InRbP in C2/m, No. 12 was studied in r2SCAN+rVV10+SOC, where its mean electron effective mass equals 0.33 m_e.
K4Tl3CsS4 in Pm, No. 6 was studied in TASK, where its mean electron effective mass equals 0.75 m_e.
AuK2Cs3As2 in R-3m, No. 166 was studied in r2SCAN meta-GGA, where its mean electron effective mass equals 0.24 m_e.
BaPbHgO2Br2 in Cm was studied in r2SCAN+rVV10, where its mean electron effective mass equals 0.77 m_e.
BiGaPt2Hf2 in I-42d, No. 122 was studied in r2SCAN meta-GGA, where its mean electron effective mass equals 0.70 m_e.
A 2D form of Pb8S4Te3Se was studied in DFT (PBEsol), where its mean electron effective mass equals 0.19 m_e.
Zn3MgCsAs3 in Pmm2, No. 25 was studied in DFT-LDA, where its mean electron effective mass equals 0.18 m_e.
PtCa2O4 in Pbam, No. 55 was studied in r2SCAN meta-GGA, where its mean electron effective mass equals 1.05 m_e.
Within DFT (PBEsol), CsHBr2 in I4/mcm is found to have a mean electron effective mass of 0.35 m_e.
Zn2Hg2CdS5 in Cm, No. 8 was studied in DFT (PBEsol), where its mean electron effective mass equals 0.08 m_e.
Within mBEEF, PbInTlCaBr6 in R3, No. 146 (remark: doubtful) is found to have a mean electron effective mass of 1.23 m_e.
Zr3HfS8 in R-3m, No. 166 was studied in rev-vdW-DF2, where its mean electron effective mass equals 0.46 m_e.
PtNiBa2O6 in P3m1, No. 156 was studied in DFT (PBEsol) (remark: doubtful), where its mean electron effective mass equals 1.87 m_e.
MgRbSb in P4/nmm, No. 129 was studied in r2SCAN+D3(BJ), where its mean electron effective mass equals 0.29 m_e.
WMo3O8F8 in Imm2, No. 44 was studied in rev-vdW-DF2 (remark: doubtful), where its mean electron effective mass equals 0.88 m_e.
A 2D form of tin dioxide (SnO2) in P-3m1, No. 164 (thickness of 3 layers) was studied in PBEsol+D3, where its mean electron effective mass equals 0.29 m_e.
Within DFT (PBEsol), ZnSnWO6 in P-31c is found to have a mean electron effective mass of 1.14 m_e.
Sr2Ca2Mg2P2BiSb in Cm, No. 8 was studied in PBEsol+D3, where its mean electron effective mass equals 0.28 m_e.
Within r2SCAN meta-GGA, Cs4Se2TeS3 in P1, No. 1 is found to have a mean electron effective mass of 0.59 m_e.
A 2D form of Ga2TeSe in P63mc, No. 186 (thickness of 2 layers) was studied in HLE16, where its mean electron effective mass equals 0.22 m_e.
A 2D form of Sb2S2Te in R3m, No. 160 (thickness of 2 layers) was studied in r2SCAN+D3(BJ), where its mean electron effective mass equals 0.19 m_e.
Within r2SCAN meta-GGA, BiSbIn6S12 in Pm is found to have a mean electron effective mass of 0.48 m_e.
Mg2BaS3 in Immm, No. 71 was studied in optB86b-vdW, where its mean electron effective mass equals 0.45 m_e.
Within MS-PBEl, AuLaO in P4/nmm, No. 129 (remark: doubtful) is found to have a mean electron effective mass of 0.24 m_e.